First-principles data

Q: What does ωB97X-D3(BJ) give for gaseous HfClBr3⁺ (doublet, cation of: tribromochlorohafnium)?
A: The min. Hirshfeld spin on one Br atom is 0.00 and the most positive spin population of an individual bromine atom from Hirshfeld analysis is 0.50.

Q: What does ωB97X-D3(BJ) give for gaseous ZrCpBr3⁺ (doublet, cation of: tribromo(cyclopentadienyl)zirconium)?
A: The min. Hirshfeld spin on one Br atom is 0.02 and the most positive spin population of an individual bromine atom from Hirshfeld analysis is 0.25.